First-principles data

1. ordered PbS0.25Te0.75 in C2/m: r²SCAN Pb-site bond length averaged over the 4 nearest neighbours 3.171 Å
2. PbSnSr3Li4N6 in Cm: r²SCAN Pb-site bond length averaged over the 4 nearest neighbours 2.224 Å
3. Pb4SiGe5 in Cm: r²SCAN Pb-site bond length averaged over the 4 nearest neighbours 2.811 Å